Zr4NbNi5Sn5 in R3m, Ge substituting for Sn (site 5 of 5), 1 in 15
functional: BEEF-vdW
DOS within ~0.4 eV of E$_F$: 0.325 states/eV per atom

Zr$_4$NbC$_5$ in R-3m, substitutional N on the C site (site 1 of 3), N doping level: 20%
functional: PBEsol
DOS within ~0.4 eV of E$_F$: 0.252 states/eV per atom

AgCuIn4 in Fmmm, neutral Cu vacancy, 24-atom cell
functional: HSE06
DOS within ~0.4 eV of E$_F$: 0.347 states/eV per atom

HfCuGaAl in Pmmm
functional: HSEsol
DOS within ~0.4 eV of E$_F$: 0.263 states/eV per atom